Simulation summary

Calculations on the model's 3 Ta atoms bonded to five N, one O and one Ta in the electrode in a stack of TaN(001)/m-HfO$_2$(001)/TaN(001) stack with PBEsol on r²SCAN geometries (remark: atoms' shifts narrowly missed their lab check; one small model of the interface; the stack has a lower, rebuilt form) yield a mean Ta 4f binding energy minus its electrode-interior mean in the initial-state picture of 0.20 eV, a minimum initial-state contribution to the Ta 4f binding-energy shift, measured from the mean line inside the electrode of 0.15 eV and a maximum Ta 4f initial-state CLS with respect to the average line position in the electrode interior of 0.25 eV.